First-principles data

According to transition-state theory on rev-vdW-DF2//r2SCAN+rVV10, the reaction O-Co(C5H5)* + NH3 → O-Co(NH2)* + CpH (co-reactant's ligand exchange; following O-H* + CoCp2 → O-Co(C5H5)* + CpH; the grafted Co is bonded to one O and one OH of the surface) on hydroxylated (101) surface of α-cristobalite SiO2, 4.9 OH nm⁻², all single silanols (1.63 nm² supercell) (remark: r2SCAN+rVV10 missed its lab check on barriers; a spin crossing wasn't calculated; its electronic state is in doubt; the products lie above the transition state; the reference surface isn't in its lowest form) has a log10 of the reaction rate per free site in s⁻¹ from the gas at 1 Torr and 400 °C of -1.9.